Calculated properties

We ran PBEsol on ordered AlAs₀.₂₅Sb₀.₇₅ [R3m] (+2% (0001) biaxial strain) (remark: without LO-TO splitting) and found that its highest optical phonon frequency at Γ is 347 cm⁻¹. We ran PET-MAD-S 1.6+D3(BJ) (machine-learned potential) on In₄Te₂SeS [P3m1] (remark: without LO-TO splitting) and found that its highest optical phonon frequency at Γ is 245 cm⁻¹. We ran PBE on CsCl-type TiRu (-1.6% (110) biaxial strain) (remark: without LO-TO splitting) and found that its highest optical phonon frequency at Γ is 235 cm⁻¹. We ran PET-OMAD-S (machine-learned potential) on ordered Cd₀.₅Hg₀.₅Te [P3m1] (remark: without LO-TO splitting) and found that its highest optical phonon frequency at Γ is 143 cm⁻¹. We ran MACE-MPA-0 (machine-learned potential) on CuNiS2 [P-6m2] (remark: without LO-TO splitting) and found that its highest optical phonon frequency at Γ is 338 cm⁻¹. When Pb₂BiNbO₆ [P4/mmm] is calculated with MACE-MPA-0 (machine-learned potential) (remark: without LO-TO splitting), the highest optical phonon frequency at Γ is 690 cm⁻¹. When ordered Hf₀.₅Ti₀.₅S₂ [P-3m1] (uniaxially strained by +1.2% along [0001]) is calculated with PET-MAD-S 1.6+D3(BJ) (machine-learned potential) (remark: without LO-TO splitting), the highest optical phonon frequency at Γ is 374 cm⁻¹. We ran SevenNet-0 (machine-learned potential) on Ba₂HfZrO₆ [Fm-3m] (remark: without LO-TO splitting) and found that its highest optical phonon frequency at Γ is 782 cm⁻¹.